r2SCAN+rVV10 gives IrP2O5 (space group C2/c) (remark: the magnetic order is undecided) a net spin moment of 0.00 μB/atom.

r2SCAN+rVV10 predicts that NaLi3Sr2S4 (space group P4/nmm) has a G of 33 GPa and a Young's modulus of 81 GPa.

r2SCAN+rVV10 gives the (0001) face of Ca5P3 (space group #193) a surface formation energy of 0.80 J/m^2.

r²SCAN predicts that CaScTh2 (space group #11) has a net spin moment of 0.06 μB/atom.